DFT results

The reaction Hf(NMe2)4 → C8H23HfN4* + H* (by C-H scission; Hf(NMe2)4 = tetrakis(dimethylamido)hafnium) at a full inhibitor layer of methanethiol (bound by MeSH → CH3S* + ½ H2; 6.3 per nm²), less one molecule per cell, on bare Ru(0001) slab (1.57 nm² cell, gas at 10 Pa) was studied in transition-state theory on rev-vdW-DF2//r2SCAN+rVV10 (remark: not checked against measurements; assumes that the H is carried off; the inhibitors move aside, over an unknown barrier; with estimated vibrations), where its log10(net TOF / s⁻¹) at 150 °C, without competing reactions equals -8.8, its log10(net TOF / s⁻¹) at 250 °C, without competing reactions equals -8.4 and its log10(net TOF / s⁻¹) at 350 °C, without competing reactions equals -8.1. Within transition-state theory on r2SCAN+rVV10, the reaction CHO2* + H* → HCOOH at a full inhibitor layer of HCOOH (bound by HCOOH + NH2* → CHO2* + NH3; 4.3 per nm²) on a-Si3N4 with an areal density of 4.3 per nm² for NH2 and 4.3 per nm² for NH (1.16 nm² cell) (remark: this method missed its lab check on layers' densities and losses; its edge-sharing tetrahedra may be unusually reactive; no saddle was found; one patch of a glass that a learned potential made; the loss may only thin the layer; the slab has a lower form; with estimated vibrations) is found to have a log10(net TOF / s⁻¹) at 150 °C, without competing reactions of -39.8, a log10(net TOF / s⁻¹) at 250 °C, without competing reactions of -29.0, a log10(net TOF / s⁻¹) at 350 °C, without competing reactions of -21.7 and a log10(net TOF / s⁻¹) at 450 °C, without competing reactions of -16.4.